First-principles data

formula & space group & system & functional & remark & result \\
\hline
Ta$_{5}$NbC$_{3}$ & Cm, No. 8 & (100)-plane biaxial strain: -2% & PET-MAD-S 1.6 (machine-learned potential) & - & strain energy per atom 17.41 meV atom⁻¹; avg. in-plane stress (+ = tension) -10.28 GPa \\
Cd$_{4}$Zn$_{2}$S$_{3}$Se$_{3}$ & P3m1, No. 156 & +1.5% biaxial (0001) strain at constant perpendicular cell length & GGA-PBE & - & strain energy per atom 3.396 meV atom⁻¹; avg. in-plane stress (+ = tension) 1.618 GPa \\
fluorite-type SrF$_{2}$ & - & (110)-plane biaxial strain: -1% & DFT-LDA & - & strain energy per atom 1.892 meV atom⁻¹; avg. in-plane stress (+ = tension) -1.447 GPa \\
Mg2CdZnO4 & P4/mmm & -1.5% biaxial strain in the (001) plane & GGA-PBEsol & - & strain energy per atom 4.615 meV atom⁻¹; avg. in-plane stress (+ = tension) -4.445 GPa \\
Fe$_{4}$Co$_{3}$Ni & P4/mmm, No. 123 & uniaxially strained by +0.5% along [110] & MACE-MPA-0 (machine-learned potential) & - & strain energy per atom 0.109 meV atom⁻¹; tension-positive uniaxial stress 0.585 GPa \\
Co$_{5}$Ag$_{6}$Cu & P3m1, No. 156 & -3.6% biaxial (10$\bar{1}$0) strain at constant perpendicular cell length & MACE-MPA-0 (machine-learned potential) & - & strain energy per atom 35.10 meV atom⁻¹; avg. in-plane stress (+ = tension) -11.77 GPa \\
HfSiO$_{4}$ & Fmmm, No. 69 & uniaxially strained by -0.8% along [010] & r2SCAN meta-GGA & - & strain energy per atom 0.344 meV atom⁻¹; tension-positive uniaxial stress -0.440 GPa \\
Bi$_{2}$Te$_{3}$ & - & 2D sheet, under an in-plane biaxial strain of +2.25% & PBE+D4 & - & strain energy per atom 7.040 meV atom⁻¹; average in-plane stress (tensile positive) 1.468 N/m \\
Ge$_{3}$Si$_{11}$ & R3m, No. 160 & uniaxially strained by +0.5% along [0001] & revTPSS & - & strain energy per atom 0.263 meV atom⁻¹; tension-positive uniaxial stress 0.847 GPa \\
PdNi$_{3}$ & Cmmm, No. 65 & uniaxially strained by -1% along [001] & MACE-MPA-0 (machine-learned potential) & - & strain energy per atom 0.888 meV atom⁻¹; tension-positive uniaxial stress -2.385 GPa \\
Zr$_{2}$TaCo$_{2}$Si$_{3}$ & Cmc2$_{1}$, No. 36 & +1.6% biaxial (001) strain at constant perpendicular cell length & PET-OMat-S (machine-learned potential) & - & strain energy per atom 9.135 meV atom⁻¹; avg. in-plane stress (+ = tension) 5.939 GPa \\
ordered Ga$_{2.5}$Al$_{0.5}$NP$_{2}$ & Cm, No. 8 & uniaxial strain ∥ [010]: -3%, transverse dimensions constant & GGA-PBEsol & - & strain energy per atom 9.271 meV atom⁻¹; tension-positive uniaxial stress -5.973 GPa \\
MgAl & R$\bar{3}$m, No. 166 & uniaxially strained by +0.5% along [1$\bar{1}$00] & EAM (force field) & - & strain energy per atom 0.077 meV atom⁻¹; tension-positive uniaxial stress 0.255 GPa \\
ordered In$_{0.25}$Al$_{0.75}$P$_{0.5}$As$_{0.5}$ & R3m, No. 160 & (0001)-plane biaxial strain: -0.75% & GFN1-xTB (tight binding) & - & strain energy per atom 1.054 meV atom⁻¹; avg. in-plane stress (+ = tension) -0.996 GPa \\
ordered PbZr$_{0.5}$Ti$_{0.5}$O$_{3}$ & Pmm2, No. 25 & uniaxially strained by -1.5% along [100] & SevenNet-0 (machine-learned potential) & - & strain energy per atom 1.109 meV atom⁻¹; tension-positive uniaxial stress -1.589 GPa \\
GeSb$_{2}$Te$_{4}$ & - & 2D sheet, under an in-plane biaxial strain of +1% & r2SCAN meta-GGA & - & strain energy per atom 1.570 meV atom⁻¹; average in-plane stress (tensile positive) 1.179 N/m \\
orthorhombic SrH$_{2}$ & - & -3.6% biaxial (001) strain at constant perpendicular cell length & SevenNet-0 (machine-learned potential) & - & strain energy per atom 11.14 meV atom⁻¹; avg. in-plane stress (+ = tension) -3.581 GPa \\
ZnBi & Pbca & +3% biaxial strain in the (001) plane & PET-MAD-S 1.6 (machine-learned potential) & - & strain energy per atom 10.41 meV atom⁻¹; avg. in-plane stress (+ = tension) 1.995 GPa \\
TiSn$_{3}$S$_{5}$Se$_{3}$ & P3m1, No. 156 & uniaxial strain ∥ [1$\bar{1}$00]: +2.4%, transverse dimensions constant & PBE+D3(BJ) & doubtful: the cells may differ in a second way, such as a distortion that only some of them made, so their differences needn't come from the stated change & strain energy per atom 4.239 meV atom⁻¹ \\
α-Ga$_{2}$O$_{3}$ & R$\bar{3}$c, No. 167 & +1% biaxial (0001) strain at constant perpendicular cell length & GFN1-xTB (tight binding) & - & strain energy per atom 2.269 meV atom⁻¹; avg. in-plane stress (+ = tension) 3.392 GPa \\
Heusler VFe$_{2}$Al & - & uniaxially strained by -1.5% along [001] & PET-OMat-S (machine-learned potential) & - & strain energy per atom 2.876 meV atom⁻¹; tension-positive uniaxial stress -5.340 GPa \\
wurtzite Si$_{0.5}$Ge$_{0.5}$ & - & uniaxially strained by -0.75% along [1$\bar{1}$00] & Tersoff (force field) & - & strain energy per atom 0.548 meV atom⁻¹; tension-positive uniaxial stress -1.099 GPa \\
CaCoNiP$_{2}$ & I$\bar{4}$m2, No. 119 & uniaxially strained by +1.2% along [001] & CHGNet 0.3.0 (machine-learned potential) & - & strain energy per atom 0.354 meV atom⁻¹; tension-positive uniaxial stress 0.519 GPa \\
ordered Ta$_{0.5}$Nb$_{0.5}$N & Pm, No. 6 & uniaxially strained by +2% along [100] & PET-OMat-S (machine-learned potential) & - & strain energy per atom 5.597 meV atom⁻¹; tension-positive uniaxial stress 7.564 GPa \\
HfMo5CN5 & P3m1 & -1.5% biaxial strain in the (11-20) plane & PET-OMAD-S (machine-learned potential) & - & strain energy per atom 8.769 meV atom⁻¹; avg. in-plane stress (+ = tension) -9.427 GPa \\
ordered ZnS$_{0.6}$Se$_{0.4}$ & R3m, No. 160 & uniaxially strained by -2% along [1$\bar{1}$00] & GGA-PBE & - & strain energy per atom 2.425 meV atom⁻¹; tension-positive uniaxial stress -1.632 GPa \\
CuPt-ordered In2AsSb & R3m & -0.8% biaxial strain in the (11-20) plane & GGA-PBEsol & - & strain energy per atom 1.147 meV atom⁻¹; avg. in-plane stress (+ = tension) -0.732 GPa \\
NiCu$_{4}$Al$_{2}$ & R3m, No. 160 & (0001)-plane biaxial strain: +1.5% & EAM (force field) & doubtful: it relaxed to a cell whose proportions differ from the given one's by over 8% & strain energy per atom 2.369 meV atom⁻¹; avg. in-plane stress (+ = tension) 1.879 GPa \\
1T-HfSe2 & P-3m1 & +1.6% uniaxial strain along [11-20], other dimensions held & PBE+D3(BJ) & - & strain energy per atom 2.183 meV atom⁻¹; tension-positive uniaxial stress 1.847 GPa \\
Ti$_{2}$Co$_{3}$Al$_{3}$ & P$\bar{4}$m2, No. 115 & (001)-plane biaxial strain: -0.75% & EAM (force field) & - & strain energy per atom 0.619 meV atom⁻¹; avg. in-plane stress (+ = tension) -0.912 GPa \\
ordered In$_{0.25}$Ga$_{0.75}$Te$_{0.5}$Se$_{0.5}$ & P3m1, No. 156 & (0001)-plane biaxial strain: -3% & PBE+D3(BJ) & - & strain energy per atom 14.28 meV atom⁻¹; avg. in-plane stress (+ = tension) -2.825 GPa \\
GeSi$_{2}$O$_{6}$ & C2, No. 5 & uniaxially strained by +1.6% along [100] & rigid-ion Morse (force field) & - & strain energy per atom 0.608 meV atom⁻¹; tension-positive uniaxial stress 0.933 GPa \\